- BAl2PAs2 (P3m1): HSE06@PBE theoretical energy gap 1.40 eV